Computed values

Calculations on the oxidative addition Pt(CH₃)₂(CO)(g) + CH₃OH(g) → PtH(CH₃O)(CH₃)₂(CO)(g) with transition-state theory with Eckart tunneling on ωB97M-V//ωB97X-D3(BJ) (remark: this method missed its lab check on rates; may be far slower at low pressure) yield a log10 of the per-collision reaction probability at 100 °C in the high-pressure limit of -20.4, a log10 of the per-collision reaction probability at 200 °C in the high-pressure limit of -17.3, a log10 of the per-collision reaction probability at 300 °C in the high-pressure limit of -15.1 and a log10 of the per-collision reaction probability at 400 °C in the high-pressure limit of -13.6.

With transition-state theory with Eckart tunneling on ωB97M-V//ωB97X-D3(BJ), we obtain for the gas-phase ligand exchange MoH(O)2F + SiH4 → MoH2(O)2 + SiH3F (remark: not checked against measurements) a log10 of the per-collision reaction probability at 100 °C in the high-pressure limit of -13.1, a log10 of the per-collision reaction probability at 200 °C in the high-pressure limit of -11.2, a log10 of the per-collision reaction probability at 300 °C in the high-pressure limit of -10.0 and a log10 of the per-collision reaction probability at 400 °C in the high-pressure limit of -9.1.